1. hexagonal MgHf4InN2 (P-6m2, #187): r²SCAN a-axis length 3.234 Å, lattice parameter c 15.00 Å
2. D03 Fe3Al, Ca atom occupying a Fe lattice site (next to 4 Al and 4 Fe), 1 out of 24: GGA-PBEsol a-axis length 5.735 Å, average bond length at the dopant site (8 nearest neighbors) 2.632 Å, ΔV/V (per-atom volumes) 3.962 %
3. triclinic ZnLuAlSeTe3 (P1, #1): HSE a-axis length 5.949 Å, unit-cell parameter b 5.983 Å, lattice parameter c 7.660 Å, mass per unit volume 5.273 g/cm3, mean nearest-neighbor separation 2.562 Å, Al–neighbour distance averaged over the 4 closest atoms 2.575 Å
4. orthorhombic AgCu7 (Cmmm, #65), In atom occupying an Ag lattice site, 1 out of 4: r²SCAN a-axis length 5.195 Å, unit-cell parameter b 10.39 Å, lattice parameter c 3.649 Å, average bond length at the dopant site (12 nearest neighbors) 2.653 Å, ΔV/V (per-atom volumes) 0.904 %
5. YPdBC, film with its surfaces parallel to the (100) planes, approximately 9 Å thick, indexed in the unit cell of the ordered structure: GGA-PBEsol a-axis length 3.708 Å, unit-cell parameter b 7.712 Å, mean nearest-neighbor separation 1.880 Å, height difference Δz between the highest and lowest atoms 7.603 Å
6. hexagonal ScHfZr6 (P-6m2, #187), Mo atom occupying a Zr lattice site (site 1 of 2), 1 out of 18: r²SCAN a-axis length 6.444 Å, lattice parameter c 5.093 Å, average bond length at the dopant site (12 nearest neighbors) 3.136 Å, ΔV/V (per-atom volumes) -1.967 %
7. orthorhombic CaCu2O3 (Pmmn, #59), N atom occupying an O lattice site (4-fold site), 1 out of 24: r²SCAN a-axis length 4.071 Å, unit-cell parameter b 10.17 Å, lattice parameter c 3.549 Å, average bond length at the dopant site (2 nearest neighbors) 1.824 Å, ΔV/V (per-atom volumes) 0.271 %
8. orthorhombic Ba5Ga2Sb (Fmmm, #69): r²SCAN a-axis length 12.38 Å, unit-cell parameter b 12.38 Å, lattice parameter c 16.84 Å